Computed values

Cr at the Σ13 (431)[-111] symmetric tilt grain boundary in bcc Mo (Mo substitutional site, 2.9 Å off the boundary plane, 1 solute/1.01 nm²) was studied in r²SCAN (remark: this method missed its lab check), where its segregation energy relative to a substitutional site in bulk Mo (negative = favorable segregation) equals -0.04 eV. Within harmonic transition-state theory on optB88-vdW//rev-vdW-DF2, SiClF2(ads) → SiF2(ads) + Cl(ads) on tetragonal MoSi2(110) (Mo/Si termination) (remark: the same calculation in rev-vdW-DF2 missed its lab check on barriers) is found to have a lg(k_fwd/s⁻¹) at 200 °C of 12.5, a lg(k_fwd/s⁻¹) at 300 °C of 12.6, a lg(k_fwd/s⁻¹) at 400 °C of 12.6 and a log10 k_b (s⁻¹ per site, unit coverages) at 300 °C of 12.1. Within LAK on r2SCAN geometries, an O atom (bonded to 3 In at 2.06 to 2.10 Å) in amorphous In-Ga mixed oxide with a molar In-to-Ga ratio of 2:1 (defect-free, melt-quenched sample 6) (remark: such values missed their lab check; a learned potential made the glass) is found to have a ¹⁷O QCC (C_Q) of 4.67 MHz. Within rev-vdW-DF2//r2SCAN+rVV10, the ligand transfer F* + BBr3 → Br* + BFBr2, which hands Br to a top Al atom (originally bonded to 6 F) on α-AlF3(01-12) at its sixfold site (1.92 nm² cell) (remark: r2SCAN+rVV10 missed its lab check on barriers) is found to have an E(TS) − E(adsorbed state) of 0.56 eV, a transition state energy with respect to the separated reactants of -0.28 eV and a backward barrier from the adsorbed product state of 0.77 eV. W_Zr in CZr in Fm-3m, no. 225 was studied in optB86b-vdW on r2SCAN geometries (remark: not checked against measurements), where its W impurity formation energy, referenced to bulk W and bulk Zr equals 1.69 eV. Within transition-state theory on RPBE with r2SCAN+rVV10's prefactor, a single Pd adatom at an A step (with a square microfacet) of Ag(111) (remark: the same calculation in r2SCAN+rVV10 missed its lab check on barriers; only a scale, as the barrier is under 3 kT) is found to have a k_terrace per path for hopping (T = 25 °C) of 2.6e+11 s⁻¹, a k_terrace per path for hopping (T = 100 °C) of 3.9e+11 s⁻¹, a k_terrace per path for hopping (T = 250 °C) of 6.2e+11 s⁻¹ and a k_terrace per path for hopping (T = 400 °C) of 8e+11 s⁻¹. Within PBEsol, La,Nb-codoped polar orthorhombic HfO2 (Pca2₁) with 6.25% La and 6.25% Nb on the cation sites (in-plane lattice fixed to the polar phase's (001) plane at +2% biaxial strain, most stable orientation of this phase, one Hf28La2Nb2O64 special quasirandom structure) (remark: not checked against measurements) is found to have an energy relative to the polar orthorhombic Pca2_1 film of -10.5 meV per formula unit. Within r²SCAN, the (Ge_La + Al_La) complex in hexagonal La2O3 in P-3m1, no. 164 (net charge -1 e) (remark: such values missed their lab check) is found to have an initial-state O 1s BE shift vs. pristine bulk (one atom, 0.9 Å from defect center) of 0.43 eV, an initial-state O 1s BE shift vs. pristine bulk (one atom, 2.1 Å from defect center) of -0.27 eV, an initial-state O 1s BE shift vs. the perfect crystal (avg. of 2 atoms, 2.5 Å from defect center) of 0.30 eV, an initial-state O 1s BE shift vs. the perfect crystal (avg. of 2 atoms, 2.9 Å from defect center) of 0.01 eV, an initial-state O 1s BE shift vs. pristine bulk (one atom, 3.5 Å from defect center) of -0.32 eV and an initial-state O 1s BE shift vs. pristine bulk (one atom, 3.6 Å from defect center) of -0.26 eV. Within PBEsol, the band of the O-H stretch of weakly hydrogen-bonded OH bonded to Si (one mode per cell) at the reacting site before the step Hf-O-H* + ZnEt2 → Hf-O-ZnEt* + C2H6 (earlier: HfCl4 binds at O-H and loses Cl as HCl, then H2O replaces the grafted group's Cl with OH, releasing HCl (three times)) on low-cristobalite SiO2(101) (single-silanol coverage: 4.9 nm⁻²) (cell area 1.6 nm²) (remark: such values missed their lab check in r2SCAN+rVV10) is found to have an ω_harm of 3617 cm-1. Within B2GP-PLYP-D3(BJ)//ωB97X-D3(BJ), the gas-phase dissociative ionization e⁻ + YH(NMe2)2 → Y(NMe2)2⁺ + H + 2 e⁻ (remark: not checked against measurements) is found to have a 0 K thermochemical threshold energy of 8.13 eV. Within r²SCAN, H at the Σ3 (111)[1-10] symmetric tilt grain boundary in bcc W (1.44 solute atoms per nm²) (remark: this method missed its lab check) is found to have a minimum segregation energy over all sites, relative to the most stable bulk W site (negative if bound) of -1.18 eV. Within RPBE//r2SCAN+rVV10, the ligand transfer F* + SiHCl3 → Cl* + SiHFCl2, which hands Cl to a top Zn atom (originally bonded to 4 F and 1 O) on fluorinated wurtzite ZnO(10-10) with 11.9 F/nm² (1.34 nm² surface cell) (remark: not checked against measurements; the surface is metastable, as it has a lower form) is found to have a relative energy of the most stable bound configuration found, referenced to the separated reactants of -0.39 eV. Within r²SCAN, a Zn atom (bonded to 4 O; 3.58 Å from the defect) at interstitial H (charge +1; as a hydroxyl; nearest metals Zn at 2.4 Å, Zn at 2.5 Å, In at 2.5 Å, Ga at 2.7 Å and In at 2.7 Å) in amorphous InGaZnO_x (In/Ga/Zn molar ratio 2/1/3) (remark: such values missed their lab check; a learned potential made the glass; includes a lasting rearrangement of the glass) is found to have an electric quadrupole interaction constant C_Q(⁶⁷Zn) of 12.2 MHz and an EFG tensor asymmetry of 0.34. Within r2SCAN+rVV10, a Cl atom (bonded to Si, and to 3 Ta of the surface) of intact adsorbed SiMe3Cl on pristine Ta(110) (θ = 0.81 nm⁻²) (remark: at best metastable, as a reacted form is lower) is found to have a bond distance R(Cl–Si) of 2.25 Å, a shortest adsorbate–surface Cl–Ta distance of 2.66 Å, a maximum Cl–Ta bond distance to the substrate of 2.68 Å and a height h above the top non-H atom of the adsorbate-free slab of 2.0 Å. Within r²SCAN, TeZn in F-43m, no. 216 (pure shear stress on the (111) plane in the [-1-12] direction) (remark: on a coarse k-mesh that may miss the band edges) is found to have an E_g at the highest stress reached with r2SCAN of 0.28 eV. N_O in ordered Hf0.5Zr0.5O2 in Pc, no. 7 (on the O sublattice with 2 Hf and 2 Zr neighbours, average bond length 2.19 Å, total magnetization 1 μB for q = +4 and 0 μB for q = +3) was studied in DD-r2SCAN + one-dimensional multiphonon theory with HSE06 coupling (remark: it has rearranged away from the named sites; one charge is never the lowest (negative U); the host also self-traps holes; from an extrapolated curve; the repulsion is overstated; such values missed their lab check badly, and real capture can be far faster), where its σ_p (direct multiphonon, 300 K, q = +3) equals 5.8e-19 cm².